Calculated properties

At the r2SCAN+rVV10 level, the band of the Si-O stretch of O bonded to Hf and Si (mixed with the symmetric Hf-O stretch of O bonded to Hf and Si; the higher in wavenumber of 2 such; one mode per cell) at the reacting site after the step O-H* + O-HfCl3* → (O)2HfCl2* + HCl (earlier: HfCl4 binds at O-H and loses Cl as HCl) on a-SiO2 with 4.1 surface OH sites per nm² (cell area 1.5 nm²) (remark: one small patch, and a learned potential made the glass; the product may have lower forms) shows a contrib. of named motion to band of 55 %.